hybrid DFT (HSE06) predicts that S replacing O (S_O) in rhombohedral YOF (R-3m, #166) has a nearest-neighbour S–Y distance, charge state -1 of 2.51 Å, a distance of the S atom from the lattice site, charge -1 of 0.33 Å, a nearest-neighbour S–Y distance, charge state -2 of 2.51 Å, a distance of the S atom from the lattice site, charge -2 of 0.35 Å, a nearest-neighbour S–Y distance, charge state -3 of 2.53 Å and a distance of the S atom from the lattice site, charge -3 of 0.38 Å.